formula	system	theory	remark	net Ru gain per ALD cycle at a substrate temperature of 300 °C [atoms/nm²]
thermal ALD of Ru on Ru(10-15) using RuO4 and H2	doses: 10 Pa for 2 s then 100 Pa for 10 s, with 5 s purges	a mean-field microkinetic model on optB88-vdW//rev-vdW-DF2 (worse than guessing on published processes)	this model missed its lab check; every site acts as a step edge in the model; self-limited growth	4.1